We ran HISS on Ni4Cu3 [I4/mmm] and found that its magnetization M is 0.43 Bohr magnetons per atom.

When tetragonal Al2Ir2FeMnTi2 [No. 115] is calculated with HSE12 (remark: doubtful: the cell isn't fully relaxed), the magnetization M is 0.21 Bohr magnetons per atom.

When B2 CoTi [No. 221] is calculated with r2SCAN+SOC, the magnetization M is 0.43 Bohr magnetons per atom.

Measurements on LaFeO3 (orthorhombic perovskite, Pnma) find a saturation moment per atom of 0.0088 μB (single crystal, in a saturating field, weak ferromagnetic moment of canted antiferromagnet). We ran r2SCAN meta-GGA on LaFeO3 [R-3c] and found that its magnetization M is 0.98 Bohr magnetons per atom.

When rhombohedral In3VO6 [No. 146] (FM) is calculated with DFT (PBEsol), the magnetization M is 0.19 Bohr magnetons per atom.

When cubic Fe4TaV [No. 216] is calculated with SCAN (remark: doubtful: the cells may be in different spin or electronic states, so their differences needn't come from the stated change), the magnetization M is 1.59 Bohr magnetons per atom.

When orthorhombic NiSr2TeO6 [No. 71] (up-up-down spin configuration) is calculated with r2SCAN meta-GGA, the magnetization M is 0.07 Bohr magnetons per atom.

When TaTiMn4B2 [Amm2] (+2.4% uniaxial strain along [100]) is calculated with SOGGA, the magnetization M is 0.15 Bohr magnetons per atom.

When monoclinic MnSrCl4 [No. 10] (at the lattice parameters of CaMnCl4) is calculated with rev-vdW-DF2, the magnetization M is 0.83 Bohr magnetons per atom.

We ran DFT (PBEsol) on InMnGaCl6 [P312] (spins ferromagnetic) and found that its magnetization M is 0.56 Bohr magnetons per atom.

We ran LC-ωPBE on rhombohedral SnMn2ZnO6 [No. 146] (AFM, alternating (0001) planes) and found that its magnetization M is 0.20 Bohr magnetons per atom.

When trigonal Pt2Co9Fe [No. 156] (+3% (11-20) biaxial strain) is calculated with r2SCAN meta-GGA, the magnetization M is 1.68 Bohr magnetons per atom.